Computed values

| Formula | Symmetry | Case | Theory | Result | measured |
|---|---|---|---|---|---|
| MgF2 | Pbcn | interstitial C | r2SCAN, against HSE06's band edges | depth of the donor charge transition level from the CBM 5.05 eV; acceptor ionization energy 7.22 eV; min(E<sub>T</sub> − E<sub>V</sub>, E<sub>C</sub> − E<sub>T</sub>) for the deepest defect level 4.62 eV | - |
| trigonal Mg<sub>3</sub>HfCu<sub>8</sub> | No. 156 | - | r²SCAN | heat of formation -0.1 eV per atom | - |
| Ba2SrTeO6 | R-3 | - | an estimate of Ce³⁺'s light (r2SCAN+U ΔSCF and a learned potential's force constants, scaled to measurement) | estimated E<sub>em</sub> (Ce³⁺, 5d→4f) 2.95 eV | - |
| hexagonal CeRh<sub>6</sub>Ge<sub>4</sub> | No. 187 | - | r²SCAN | elastic shear modulus 82 GPa; E 214 GPa | - |
| alpha-SnSe | Pnma | - | HSE | computed minimum direct band gap 1.30 eV | smallest direct gap 1.2 eV (orthorhombic, 300 K) |
| D03 Ta<sub>3</sub>W | - | isolated Ge solute atom | r²SCAN | E<sub>sol</sub>(Ge) -0.42 eV; solution energy of Ge at the solubility limit 0.86 eV; volume change per Ge solute atom -2.8 Å3 | - |
| trigonal Ba<sub>3</sub>Si<sub>6</sub>O<sub>12</sub>N<sub>2</sub> | No. 147 | - | r²SCAN | bulk modulus 78 GPa | - |
| orthorhombic Sc<sub>3</sub>Ga<sub>2</sub>Ge<sub>3</sub> | No. 63 | - | r²SCAN | heat of formation -0.6 eV per atom | - |
| weberite-type La<sub>3</sub>TaO<sub>7</sub> | No. 63 | Sr<sub>La</sub> | r2SCAN, against HSE06's band edges | depth of the donor charge transition level from the CBM 4.33 eV; acceptor ionization energy 0.83 eV; min(E<sub>T</sub> − E<sub>V</sub>, E<sub>C</sub> − E<sub>T</sub>) for the deepest defect level 0.83 eV | - |
| trigonal Ta<sub>2</sub>CSe<sub>2</sub> | No. 164 | - | vdW-DF-cx | atomic volume 17 A^3/atom | - |
| orthorhombic KAuHg<sub>3</sub> | No. 63 | - | r²SCAN | atomic volume 28 A^3/atom | - |
| SrAgO2 | C2/m | - | HSE | net spin moment 0.0 Bohr magnetons per atom | - |
| Zr2Fe3Si | P63/mmc | (0001) surface | r²SCAN | E<sub>surf</sub> 2.5 J/m^2 | - |
| orthorhombic Ag<sub>3</sub>PTe<sub>4</sub> | No. 31 | - | r²SCAN | heat of formation 0.0 eV per atom | - |
| (211)-oriented cubic Dy<sub>3</sub>Sb<sub>5</sub>O<sub>12</sub> surface | No. 217 | - | r²SCAN | E<sub>surf</sub> 0.9 J/m^2 | - |
| tetragonal DyIr2Si2 | I4/mmm | - | r²SCAN | mass per unit volume 12.28 g/cm3; ΔE vs. competing phases -100 meV per atom; Fermi-level density of states 0.36 per eV per atom | - |